Os (P63/mmc), r2SCAN structure by HSE06 + Boltzmann transport with a constant mean free path (remark: not checked against measurements) -> orbital magnetoresistance with the field perpendicular to the current (three-axis average, field × mean free path = 100 T nm) 0.29 %, orbital magnetoresistance with the field perpendicular to the current (three-axis average, field × mean free path = 1000 T nm) 11 %, ordinary (orbital) longitudinal magnetoresistance averaged over three axes at a field–mean-free-path product of 100 T nm 0.076 %, ordinary (orbital) longitudinal magnetoresistance averaged over three axes at a field–mean-free-path product of 1000 T nm 2.4 %
the second transition state in the aqueous cleavage of the Hf-O bond of Hf(OH)2F-OHf(OH)3 (a cluster model of HfO2) by H2O2 (keeping its O-O bond), 3 further explicit waters, etchant at 1 mol/L, a path on which the metal first binds the new group; at this point: H transfer by B3LYP-D4/C-PCM -> r(Hf–O_leaving) 2.163 angstrom, imaginary frequency (absolute value) 543 cm^-1
single N-for-Ti substitution 1.1 Å under the mixed Si–Ti termination of Ti5Si3(0001), off-site relaxation of N by RPBE on rescaled rev-vdW-DF2 geometries (remark: the same calculation in rev-vdW-DF2 missed its lab check on pure metals; not fully relaxed; a whole plane shifted sideways, so it may depend on the slab's size) -> reaction energy of N-for-Ti substitution by NH3 gas, with 3/2 H2(g) and solid Ti as by-products 2.68 eV, impurity segregation energy, E(this site) − E(same site type 3.8 Å deep) -1.07 eV
V_N near the Si3N4/Al0.25Ga0.75N interface on the polar faces of Al0.25Ga0.75N, 1.2 Å into the amorphous Si3N4 from interface 1, the metal face, (0001), of Al0.25Ga0.75N against Si3N4, total charge +1, reaction: the N vacancy + H2 → 2 H on its cations by HSE06 + transition-state theory with a kT/h prefactor (remark: one path at one site in one model; not checked against measurements) -> decadic logarithm of the forward rate constant in 1/s, corrected for zero-point energy, at 125 °C 7.1, decadic logarithm of the forward rate constant in 1/s, corrected for zero-point energy, at 400 °C 9.7, log10 of the reverse-reaction rate per second with zero-point vibrational energy correction, 125 °C -15.2, log10 of the reverse-reaction rate per second with zero-point vibrational energy correction, 400 °C -3.5
cubic ordered InAs0.25P0.75 (P-43m, #215), substitutional Ge on the P site, atomically ordered alloy by DD-RSH-CAM -> distance between Ge and its nearest neighbor In in the 0 charge state 2.59 angstrom, Δr(Ge) from the lattice site, q = 0 0.07 angstrom, distance between Ge and its nearest neighbor In in the -1 charge state 2.57 angstrom, Δr(Ge) from the lattice site, q = -1 0.00 angstrom
monoclinic HfO2 (P21/c, #14), Fe at an interstitial site, defect charge +3, spin moment 3 μ_B, concentration 1·10²⁰ cm⁻³, neglecting scattering by free electrons and holes by r2SCAN + T-matrix and Boltzmann transport (remark: this method missed its lab check on dopants that give free carriers; the defect's scattering is probably a little low; leaves out scattering by the defect's spin or reorientation; the host's anharmonic force constants fit less well than usual) -> mean phonon-defect scattering rate τ⁻¹ at 1.5 THz from the force-constant perturbation V_K alone 7.0 ns⁻¹, mean phonon-defect scattering rate τ⁻¹ at 2 THz from the force-constant perturbation V_K alone 21 ns⁻¹, mean phonon-defect scattering rate τ⁻¹ at 3 THz from the force-constant perturbation V_K alone 69 ns⁻¹, mean phonon-defect scattering rate τ⁻¹ at 4 THz from the force-constant perturbation V_K alone 100 ns⁻¹, mean phonon-defect scattering rate τ⁻¹ at 6 THz from the force-constant perturbation V_K alone 130 ns⁻¹, mean phonon-defect scattering rate τ⁻¹ at 8 THz from the force-constant perturbation V_K alone 110 ns⁻¹
gas-phase reaction ZnMe2 + H2S → ZnMe(SH) + CH4 by CCSD(T)//PBE0-D3(BJ) (remark: not checked against measurements; the barrier from the reactants' complex may be much higher) -> single-step enthalpy barrier at 298 K from separated reactants 80.3 kJ mol⁻¹
polar Pca2₁ phase of Hf0.5Zr0.5O2 with 12.5 cat.% La and 12.5 cat.% Nb, 0 GPa, Hf12Zr12La4Nb4O64 quasirandom supercell, single configuration by DFT-PBEsol (remark: not checked against measurements; uncertain, as one strain is very soft) -> K_VRH 123 GPa, Hill average of the shear modulus, μ_H 74 GPa
amorphous In-Ga-Zn oxide (In:Ga:Zn = 2:2:1), Ga atom (bonded to 4 O; to 5 O without the defect; 3.85 Å from the defect) at interstitial H (charge +1; as a hydroxyl; nearest metals Ga at 2.3 Å, Ga at 2.4 Å, Ga at 2.6 Å, Zn at 2.7 Å and In at 2.7 Å) by DFT-r2SCAN (remark: such values missed their lab check; a learned potential made the glass; the sign means little, as η is near 1) -> ⁷¹Ga QCC (C_Q) 14.5 MHz, η (EFG) 0.93
hydroxylated α-Al2O3(0001) surface with 15.3 bridging OH groups per nm², band of the skeletal bend at CH bonded to two C and Hf (the lower in wavenumber of 2 such; one mode per cell) at the reacting site after the step O-H* + Hf(MeCp)2Me(OMe) → O-Hf(MeCp)2(OMe)* + CH4, lateral cell size 1.4 nm² by DFT-PBEsol (remark: not checked against measurements; the product may have lower forms) -> per-cell infrared absorption intensity for light polarized normal to the surface 1.2 km/mol
amorphous oxide of In and Ga in the atomic ratio 3:1, O atom (neighbours In at 2.04 Å (which has 6 O), In at 2.09 Å (5 O), In at 2.13 Å (6 O); 3.0 Å from the defect) at an O vacancy (charge +1; the missing O was bonded to 1 In and 2 Ga; nearest metals Ga at 1.7 Å, Ga at 2.2 Å, In at 2.2 Å, In at 3.2 Å and Ga at 3.2 Å) by LAK on r2SCAN geometries (remark: not checked against measurements; a learned potential made the glass; this form is never the stable one in HSE06) -> contact hyperfine parameter for O-17 -30.6 MHz, principal ¹⁷O hyperfine coupling constant of smallest magnitude -21.6 MHz, principal value of A(¹⁷O) with the second-largest magnitude -21.9 MHz, largest-magnitude principal value of the ¹⁷O hyperfine tensor -48.4 MHz
cubic CoSi2 (Fm-3m, #225), random substitution of silicon by carbon, c = 2.9/100 per lattice site, or 4% relative to Si sites only by DFT-PBEsol (remark: many defects may have changed form on relaxing) -> density 5.12 g cm⁻³, volume change relative to the perfect crystal with the same number of lattice sites (uncertainty at least 0.5 percentage points) -1.7 %
zincblende AsGa, substitutional Ti on the Ga site by r2SCAN with HSE06 band edges (remark: spin-orbit coupling matters here, and is left out; less sure for a partly filled d or f shell; this method missed its lab check) -> (+/0) charge transition level above the VBM 0.56 eV, (+/0) charge transition level below the CBM 0.80 eV, (0/-) charge transition level above the VBM 1.18 eV, (0/-) charge transition level below the CBM 0.17 eV; vs expt.: AsGa (F-43m): defect level above the valence band 0.6 eV (for Ti, donor, substitutional, DLTS), defect level below the conduction band 1 eV (for Ti, donor, substitutional, DLTS and capacitance transient), defect level above the valence band 1.29 eV (for Ti, acceptor (-/0), substitutional on cation site)
unimolecular decomposition of CF2ClCF2Cl(g) to CF2ClCF2(g) and Cl(g), parent molecule: 1,2-dichlorotetrafluoroethane by r2SCAN-D4//ωB97X-D3(BJ) (remark: not checked against measurements) -> bond dissociation energy (BDE) at 0 K 3.43 eV
low-density non-crystalline InGaZnO4 (mass density 5.24 g/cm³), O atom (bonded to 1 Ga and 3 Zn at 1.90 to 2.02 Å), undefected host, quenched structure no. 5 by LAK on r2SCAN geometries (remark: such values missed their lab check; a learned potential made the glass) -> C_Q (e²qQ/h) of ¹⁷O 2.22 MHz
hexagonal GaN, substitutional B on the Ga site paired with a Ga monovacancy, net spin moment: 3 μB for charge 0, 2 μB for charge -1, metastable defect configuration for charge -1 by DFT-HSE06 (remark: the spin is unsure; such values missed their lab check) -> relaxation energy in charge state 0, from the equilibrium geometry of charge state -1 0.48 eV, Huang-Rhys parameter for charge state 0, from the relaxed geometry of charge state -1 11, energy of the effective phonon mode at charge 0, 1D configuration coordinate for the 0/-1 transition 34 meV, relaxation energy in charge state -1, from the equilibrium geometry of charge state 0 0.49 eV, Huang-Rhys parameter for charge state -1, from the relaxed geometry of charge state 0 11, energy of the effective phonon mode at charge -1, 1D configuration coordinate for the 0/-1 transition 37 meV
benzotriazole adsorbed on Si(100)-(2×1), with one Cl on each dimer atom, molecular adsorbate, areal density 0.85 nm⁻² by RPBE-D3//r2SCAN+rVV10 (remark: not checked against measurements) -> E_ad (negative values indicate attraction to the surface) -0.39 eV
C vacancy in a stack of monoclinic HfO2(001) between TaC(001) electrodes, electrode site coordinated to 6 Ta, 4.4 Å in from interface 1, density per area 7.5×10¹³ cm⁻² by DFT-HSE06 (remark: one site in one model; only its sign was checked against measurements) -> electron injection barrier shift (positive = EWF increase) -0.02 eV
cubic C (Fd-3m, #227), O at a substitutional site, q = +1, 1 unpaired spin, defect density 1e20 cm⁻³, without phonon-carrier scattering by HSE06 (partly with r2SCAN force constants) + T-matrix and Boltzmann transport (remark: the same calculation in r2SCAN missed its lab check on dopants that give free carriers; leaves out scattering by the defect's spin or reorientation; from a small supercell, whose images affect the defect strongly) -> mean phonon-defect scattering rate τ⁻¹ at a frequency of 4 THz 0.17 ns⁻¹, mean phonon-defect scattering rate τ⁻¹ at a frequency of 6 THz 0.99 ns⁻¹, mean phonon-defect scattering rate τ⁻¹ at a frequency of 8 THz 3.9 ns⁻¹, mean phonon-defect scattering rate τ⁻¹ at a frequency of 12 THz 39 ns⁻¹, mean phonon-defect scattering rate τ⁻¹ at a frequency of 16 THz 140 ns⁻¹, mean phonon-defect scattering rate τ⁻¹ at a frequency of 24 THz 120 ns⁻¹
LiTaO3 (R3c), LiNbO3-type structure, in compression along [0001], other stresses relaxed by DFT-r2SCAN (remark: past the first instability in r2SCAN) -> compressive Cauchy stress at a compressive strain of 14% 33.3 GPa, compressive Cauchy stress at a compressive strain of 16% 38.2 GPa, compressive Cauchy stress at a compressive strain of 18% 42.9 GPa, compressive Cauchy stress at a compressive strain of 20% 47.5 GPa, compressive Cauchy stress at a compressive strain of 22% 51.7 GPa, compressive Cauchy stress at a compressive strain of 24% 55.3 GPa
bare Ru(0001), tetrakis(ethylmethylamido)hafnium adsorbed on a full inhibitor layer of (dimethylamino)trimethylsilane (bound by SiMe3(NMe2) → SiC5H14N* + ½ H2; 1.9 per nm²), 1.57 nm² cell by rev-vdW-DF2//r2SCAN+rVV10 (remark: not checked against measurements) -> adsorption energy of the intact molecule, negative when bound -0.61 eV
silyl-transfer reaction Pt(CH2CHCH2)2 + Si2H6 → Pt(CH2CHCH2)(SiH3) + SiH3CH2CHCH2 in the gas phase by transition-state theory with Eckart tunneling on r2SCAN-D4//ωB97X-D3(BJ) (remark: not checked against measurements; the pair may be trapped as a complex) -> decadic logarithm of the reaction rate constant in cm³ per molecule per second at 100 °C in the high-pressure limit -20.5, decadic logarithm of the reaction rate constant in cm³ per molecule per second at 200 °C in the high-pressure limit -19.2, decadic logarithm of the reaction rate constant in cm³ per molecule per second at 300 °C in the high-pressure limit -18.4, decadic logarithm of the reaction rate constant in cm³ per molecule per second at 400 °C in the high-pressure limit -17.8
amorphous In2O3, O atom (bonded to 3 In at 2.12 to 2.13 Å), undefected host, quenched structure no. 4 by DFT-r2SCAN (remark: such values missed their lab check; a learned potential made the glass) -> C_Q (e²qQ/h) of ¹⁷O 2.62 MHz, η (EFG) 0.44
reactant complex of the gas-phase reaction Si(CH3)2(N(CH3)2)2 + Si(OH)(NH2)3 → Si(CH3)2(N(CH3)2)(OSi(NH2)3) + HN(CH3)2, singlet; second reactant: a molecular model of a silanol on nitride; surface modeled: silicon nitride by PW6B95-D3(BJ)//ωB97X-D3(BJ) (remark: not checked against measurements) -> enthalpy relative to the separated reactants at 298 K -31.9 kJ mol⁻¹